First-principles data

Hf4C3N (space group Pm-3m)
functional: PET-OMAD-S (machine-learned potential)
Debye temperature (elastic): 518.8 K